Computed values

compound	case	functional	remark	work function with the adsorbate [eV]
bare Rh(111) surface	intact adsorbed dicobalt hexacarbonyl tert-butylacetylene, adsorbed at an areal density of 1.01/nm²	r2SCAN on r2SCAN+rVV10 geometries	partly dissociated, with a bond stretched by over 18%; at best metastable, as a reacted form is lower	5.43
bare Cu(100)	intact adsorbed H2S, coverage 0.99 per nm²	r2SCAN on r2SCAN+rVV10 geometries	-	4.02
bare C54-TiSi2(001)	intact adsorbed CH2, coverage 0.64 per nm²	r2SCAN on r2SCAN+rVV10 geometries	the thin slab distorts; the surface is metastable, as it has a lower form	3.61
clean NiSi(010) slab (Miller indices referred to the Pnma cell with b shortest)	intact adsorbed Zr(NMe2)4, adsorbed at an areal density of 0.44/nm²	r2SCAN on r2SCAN+rVV10 geometries	the thin slab distorts; the surface is metastable, as it has a lower form; partly dissociated, with a bond stretched by over 18%	3.79
bare W(110)	intact adsorbed Ru(EtCp)2, coverage 0.88 per nm²	r2SCAN on r2SCAN+rVV10 geometries	partly dissociated, with a bond stretched by over 18%	3.64
bare cubic TaN(100), distorted	intact adsorbed pyrrole, coverage 0.65 per nm²	r2SCAN on r2SCAN+rVV10 geometries	the thin slab distorts; the surface is metastable, as it has a lower form	3.03
Pt(111) surface with a 1/4 ML (2×2) oxygen overlayer in fcc hollow sites	reacted pyridine (split into C5H4N (on O and Pt) and H (on Pt)), adsorbed at an areal density of 0.94/nm²	r2SCAN on r2SCAN+rVV10 geometries	other products may be lower	4.81
bare Ru(0001)	intact adsorbed HNEtMe, coverage 0.99 per nm²	r2SCAN on r2SCAN+rVV10 geometries	-	3.87